{"compound": "freestanding (001)-oriented tetragonal HfO2 (P42/nmc) thin film with a thickness of 6 cation layers", "system": "H2O adsorbed on both surfaces at 1 per 25 Å² each, indexed to lattice parameters 3.6, 3.6 and 5.2 Å", "method": "r²SCAN+rVV10", "remark": "not checked against measurements; the film left that phase as it relaxed, and what it became depends on the search", "spacing between cation layers 1 and 2 (counted from the surface, mean of both faces) [Å]": 2.607, "spacing between cation layers 2 and 3 (counted from the surface, mean of both faces) [Å]": 2.616, "spacing between cation layers 3 and 4 (counted from the surface, mean of both faces) [Å]": 2.613}
{"compound": "free-standing (011) slab of polar orthorhombic (Pca21) ZrO2 with 8 cation layers", "system": "c-axis polarization, 38 Å² cell, 1 H2O added to each surface, 1 H⁺ relocated from the positively poled to the negatively poled surface", "method": "r²SCAN+rVV10", "remark": "not checked against measurements", "spacing between cation layers 1 and 2 (counted from the polarization's positive face) [Å]": 1.390, "spacing between cation layers 2 and 3 (counted from the polarization's positive face) [Å]": 1.992, "spacing between cation layers 3 and 4 (counted from the polarization's positive face) [Å]": 1.735, "spacing between cation layers 4 and 5 (counted from the polarization's positive face) [Å]": 1.837, "spacing between cation layers 5 and 6 (counted from the polarization's positive face) [Å]": 1.758, "spacing between cation layers 6 and 7 (counted from the polarization's positive face) [Å]": 1.860}
{"compound": "a free-standing (112) film of 8 cation layers cut from tetragonal (P42/nmc) Hf0.5Zr0.5O2", "system": "indexed on a 3.6 × 3.6 × 5.2 Å cell, Hf and Zr in alternate planes, with 3 HF taken up on each face per 37 Å² cell", "method": "r²SCAN+rVV10", "remark": "not checked against measurements; it may have no barrier to the lower form; only metastable", "spacing between cation layers 1 and 2 (counted from the surface, mean of both faces) [Å]": 1.714, "spacing between cation layers 2 and 3 (counted from the surface, mean of both faces) [Å]": 1.913, "spacing between cation layers 3 and 4 (counted from the surface, mean of both faces) [Å]": 1.801, "spacing between cation layers 4 and 5 (counted from the surface, mean of both faces) [Å]": 1.837}